Benchmark for PrCoSi (P4/nmm)

Lattice constant c: expt.: 6.934 Å (PbFCl type) | calculated: PBEsol 6.746 Å
Lattice constant a: expt.: 4.035 Å (PbFCl type) | calculated: PBEsol 3.936 Å